{"formula": "SrSb", "sg": "Pmmn", "xc": "r2SCAN", "calculated band-gap energy [eV]": 0.16}
{"formula": "Sn2SeCl2", "sg": "P-3m1", "xc": "r2SCAN+rVV10", "density [g cm⁻³]": 4.54, "energy above the lowest-energy combination of other phases [meV per atom]": 93, "cohesive energy of the solid [eV/atom]": 3.28}